Simulation summary

[HSE06] Ni1 O6 Te1 Ti1 [P-31c, no. 163]: cutoff MFP giving half of the total lattice thermal conductivity at 300 K by the BTE with the HSE06 hybrid functional = 29.5 nm, τ_4ph⁻¹/τ_tot⁻¹ for heat-carrying phonons at T = 300 K (HSE06, Boltzmann equation) = 7.0 %, κL/κL,bulk for a grain size of 50 nm (HSE06, 300 K) = 61.3 %
[HSE06] Ca2 O1 Sc2 Sn2 [I4/mmm, no. 139]: cutoff MFP giving half of the total lattice thermal conductivity at 300 K by the BTE with the HSE06 hybrid functional = 24.3 nm, τ_4ph⁻¹/τ_tot⁻¹ for heat-carrying phonons at T = 300 K (HSE06, Boltzmann equation) = 13.7 %
[HSE06] Y2NS [R-3m]: cutoff MFP giving half of the total lattice thermal conductivity at 300 K by the BTE with the HSE06 hybrid functional = 63.9 nm, τ_4ph⁻¹/τ_tot⁻¹ for heat-carrying phonons at T = 300 K (HSE06, Boltzmann equation) = 9.2 %
[HSE06] As1 Pr1 Te1 [Pnma, no. 62]: cutoff MFP giving half of the total lattice thermal conductivity at 300 K by the BTE with the HSE06 hybrid functional = 29.7 nm, τ_4ph⁻¹/τ_tot⁻¹ for heat-carrying phonons at T = 300 K (HSE06, Boltzmann equation) = 5.2 %
[HSE06] stannite-type Cu2FeGeSe4: cutoff MFP giving half of the total lattice thermal conductivity at 300 K by the BTE with the HSE06 hybrid functional = 148.3 nm, τ_4ph⁻¹/τ_tot⁻¹ for heat-carrying phonons at T = 300 K (HSE06, Boltzmann equation) = 14.7 %
[HSE06] Ba3 Fe2 Ge4 O14 [C2, no. 5]: cutoff MFP giving half of the total lattice thermal conductivity at 300 K by the BTE with the HSE06 hybrid functional = 22.5 nm, τ_4ph⁻¹/τ_tot⁻¹ for heat-carrying phonons at T = 300 K (HSE06, Boltzmann equation) = 8.5 %
[HSE06] BeZnGe2Sb4 [I-42m]: cutoff MFP giving half of the total lattice thermal conductivity at 300 K by the BTE with the HSE06 hybrid functional = 541.1 nm, τ_4ph⁻¹/τ_tot⁻¹ for heat-carrying phonons at T = 300 K (HSE06, Boltzmann equation) = 11.0 %
[HSE06] NiAs-type aluminum monophosphide: cutoff MFP giving half of the total lattice thermal conductivity at 300 K by the BTE with the HSE06 hybrid functional = 8.5 nm, τ_4ph⁻¹/τ_tot⁻¹ for heat-carrying phonons at T = 300 K (HSE06, Boltzmann equation) = 7.0 %, increase in lattice thermal conductivity on isotopic purification at 300 K (HSE06) = 0 %
[HSE06] monoclinic divanadium trioxide: cutoff MFP giving half of the total lattice thermal conductivity at 300 K by the BTE with the HSE06 hybrid functional = 47.4 nm, τ_4ph⁻¹/τ_tot⁻¹ for heat-carrying phonons at T = 300 K (HSE06, Boltzmann equation) = 2.4 %, increase in lattice thermal conductivity on isotopic purification at 300 K (HSE06) = 0.06 %
[HSE06] La4 Si3 [I-43d, no. 220]: cutoff MFP giving half of the total lattice thermal conductivity at 300 K by the BTE with the HSE06 hybrid functional = 40.3 nm, τ_4ph⁻¹/τ_tot⁻¹ for heat-carrying phonons at T = 300 K (HSE06, Boltzmann equation) = 5.3 %
[HSE06] Cu(IO3)2 [P21]: cutoff MFP giving half of the total lattice thermal conductivity at 300 K by the BTE with the HSE06 hybrid functional = 12.4 nm, τ_4ph⁻¹/τ_tot⁻¹ for heat-carrying phonons at T = 300 K (HSE06, Boltzmann equation) = 17.4 %
[HSE06] MgV3O7 [Pnma]: cutoff MFP giving half of the total lattice thermal conductivity at 300 K by the BTE with the HSE06 hybrid functional = 8.2 nm, τ_4ph⁻¹/τ_tot⁻¹ for heat-carrying phonons at T = 300 K (HSE06, Boltzmann equation) = 17.7 %